Computed values

| compound | space group | system | functional | remark | computed electronic band gap [eV] |
|---|---|---|---|---|---|
| cubic ZrAg3S4 | P-43m, cubic | - | HSE06 hybrid DFT | - | 0.0 |
| rhombohedral Ge2S3 | R-3, rhombohedral | - | HSE06 hybrid DFT | - | 0.7 |
| C8H2Cl4O4 | C2/m | at 6 GPa | GW (G0W0 from PBEsol) | - | 5.0 |
| tetragonal MnRh2In | P4/mmm, tetragonal | - | AM05 | - | 0.0 |
| monoclinic PdCrSe4 | P2/m, monoclinic | AFM, alternating (100) planes | HSE06 hybrid DFT | - | 0.0 |
| InAl3AsSb3 | Amm2 | - | HSE06 hybrid DFT | - | 1.0 |
| tetragonal FeIr2Al4 | P4_2/mmc, tetragonal | - | r2SCAN meta-GGA | - | 0.0 |
| HNiOF | R3m | spins tetrahedral | HSE06 hybrid DFT | - | 5.4 |
| rhombohedral TiMoSnS6 | R3, rhombohedral | - | r2SCAN meta-GGA | - | 0.2 |
| rhombohedral BaMnS2O8 | R-3, rhombohedral | - | WC | - | 2.9 |
| monoclinic Nb8Ni3Au | C2/m, monoclinic | - | HISS+SOC | - | 0.0 |
| ZrMo2Se4Te2 | P3m1 | - | HSE06 hybrid DFT | - | 0.0 |
| Ca2ScTaO6 | P4/mmm | on the lattice of Sr2ScTaO6 | PBEsol0 | - | 3.9 |
| MnZn4Cd2 | I4/mmm | - | r2SCAN meta-GGA | not the ground state | 0.0 |
| tetragonal PtPd3Ni4 | I4/mmm, tetragonal | - | TM | - | 0.0 |
| monoclinic Ga2SnGeO7 | Cm, monoclinic | cell parameters taken from In2SnGeO7 | HSE06 hybrid DFT | - | 2.8 |